Simulation summary

Q: What does DFT (r2SCAN) give for diffusion of the Mo self-interstitial in bulk tetragonal MoSi2 (remark: this method missed its lab check)?
A: The E_mig is 1.38 eV.

Task: estimate the PBEsol on r2SCAN geometries result for vacancy-mediated migration of silver in Al2Cu in #140 (substitutional on the Al site, paired with V_Al) (remark: not checked against measurements; activation energies built on it missed their lab check).
Answer: migration barrier within the (110) plane 0.80 eV, upper bound on the migration barrier for three-dimensional diffusion 1.21 eV and highest saddle-point energy for solute jumps, relative to the most stable solute–vacancy pair 0.87 eV

Q: What does DFT (r2SCAN) give for the zinc–vacancy pair moving on the lanthanum sublattice in A-La2O3 (path: the lowest for long-range travel within one plane, charge -4) (remark: the pair may not be bound; not checked against measurements)?
A: The E_mig is 1.39 eV.

Q: What does DFT (r2SCAN) give for K migration by the interstitial mechanism in zinc-blende SiGe in F-43m (an ordered alloy, path: the lowest for long-range travel, charge +1) (remark: not checked against measurements)?
A: The E_mig is 1.47 eV.

Task: estimate the DFT (PBEsol) result for the Al vacancy on Ca-terminated I4/mmm Al4Ca(001) (unreconstructed, termination with the lowest surface energy) (remark: the same calculation in r2SCAN missed its lab check on pure metals' adatoms; this ideal face wouldn't be stable in equilibrium).
Answer: energy barrier to migration 2.19 eV and diffusion activation energy Q = E_f + Em, stoichiometric crystal at 300 °C 3.26 eV

Task: estimate the DFT (r2SCAN) result for diffusion of the W self-interstitial along the coincidence interface of tetragonal WSi2(110) with N-terminated TiN(111) (near-coincidence 4:9 cell, rotated through 0.2°, TiN layer under 1.2% and 0.4% in-plane strain) (remark: this method missed its lab check; an idealized interface).
Answer: migration energy barrier in the [-111] direction 2.51 eV and migration energy in the plane, orthogonal to [-111] 2.51 eV

Q: What does RPBE give for the Zr monovacancy on the Si termination of CrB-type ZrSi(010) (unreconstructed, termination with the lowest surface energy) (remark: the same calculation in r2SCAN missed its lab check on pure metals' adatoms)?
A: The activation energy for migration along [001] is 2.38 eV, the activation energy for diffusion along [001] (formation + migration), stoichiometric crystal at 300 °C is 4.50 eV, the hopping barrier along [001] measured from the deepest metastable state on the hop path is 1.76 eV, the diffusion barrier Em perpendicular to [001] is 2.53 eV, the Q⊥ (E_f + Em) for diffusion perpendicular to [001], stoichiometric crystal at 300 °C is 4.65 eV and the migration barrier across [001] relative to the lowest metastable state on the path is 1.85 eV.

Q: What does hybrid DFT (HSE06) give for Pd_i diffusion in polar orthorhombic HfO2 in #29 (path: the lowest for long-range travel along one line, charge 0) (remark: not checked against measurements)?
A: The E_mig is 0.86 eV, the migration volume ΔVm = ∂Em/∂P is 3.0 Å3, the dE_m/dε for in-plane biaxial strain, (001) plane (ε > 0 in tension) is -137 meV/% and the strain derivative of the migration barrier for uniaxial stress along [100] (tensile strain positive) is -80 meV/%.

Q: What does RPBE give for the surface vacancy on fcc Cu(331) (ideal unreconstructed surface, larger cell, N_sites = 180) (remark: the same calculation in r2SCAN missed its lab check on pure metals' adatoms)?
A: The activation energy for migration along [-110] is 0.54 eV and the diffusion barrier Em perpendicular to [-110] is 1.09 eV.

Q: What does RPBE give for V_Si on Si-terminated R-3m CaSi2(0001) (unreconstructed, termination with the lowest surface energy) (remark: the same calculation in r2SCAN missed its lab check on pure metals' adatoms; this ideal face wouldn't be stable in equilibrium)?
A: The energy barrier to migration is 0.33 eV and the diffusion activation energy Q = E_f + Em, stoichiometric crystal at 300 °C is 1.40 eV.

Task: estimate the DFT (PBEsol) result for the zirconium monovacancy on the mixed silicon–zirconium termination of CuAl2-type Zr2Si(211) (unreconstructed, termination with the lowest surface energy) (remark: the same calculation in r2SCAN missed its lab check on pure metals' adatoms; its lowest form is Si vacancy plus Si on Zr's site; this ideal face wouldn't be stable in equilibrium).
Answer: activation energy for migration along [-111] 2.36 eV, activation energy for diffusion along [-111] (formation + migration), stoichiometric crystal at 300 °C 2.71 eV and hopping barrier along [-111] measured from the deepest metastable state on the hop path 1.96 eV

Q: What does RPBE on r2SCAN geometries give for Fe migration by the vacancy mechanism in TiSi2 in Fddd (on Ti's site, paired with a vacancy of Ti, axes a < b < c) (remark: not checked against measurements; an upper bound; a lower path may be missing; activation energies built on it missed their lab check)?
A: The diffusion barrier along [1-10] is 3.63 eV, the upper bound on Em for in-plane migration in (001) is 3.85 eV, the upper bound on the migration barrier for three-dimensional diffusion is 3.88 eV and the highest saddle-point energy for solute jumps, relative to the most stable solute–vacancy pair is 3.45 eV.

Task: estimate the RPBE result for the Si monovacancy on the Si termination of CrB-type YSi(110) (unreconstructed, termination with the lowest surface energy) (remark: the same calculation in r2SCAN missed its lab check on pure metals' adatoms; uses lower magnetic states in which it wasn't relaxed; this ideal face wouldn't be stable in equilibrium).
Answer: activation energy for migration along [001] 1.12 eV and activation energy for diffusion along [001] (formation + migration), stoichiometric crystal at 300 °C 1.43 eV

Task: estimate the DFT (r2SCAN) result for diffusion of the Ni self-interstitial along the Σ9 (221)[1-10] symmetric tilt grain boundary in CsCl-type NiAl (remark: not checked against measurements; a path might leave an antisite behind; may depend on the cell's width).
Answer: migration energy barrier in the [11-4] direction 2.91 eV, lowest activation energy for migration along the boundary minus that in the bulk 1.41 eV and migration barrier in the easiest direction minus the bulk's, plus the segregation energy -2.61 eV

Task: estimate the RPBE result for Si vacancy in HfSi in Pnma (remark: the same calculation in r2SCAN missed its lab check on diffusion in compounds).
Answer: activation energy for migration along [100] 3.26 eV, Ea for diffusion ∥ a, including the formation energy, stoichiometric material at 300 °C 5.26 eV, migration energy Em (∥ b) 0.84 eV, b-axis diffusion activation energy, E_f + Em, stoichiometric crystal at 300 °C 2.84 eV, migration energy along the c axis 3.26 eV and c-axis diffusion activation energy Q, E_f + Em, stoichiometric composition at 300 °C 5.26 eV

Task: estimate the DFT (r2SCAN) result for the gallium–vacancy pair moving on the indium sublattice in c-In2O3 (path: the lowest for long-range travel, charge -3) (remark: not checked against measurements).
Answer: E_mig 1.90 eV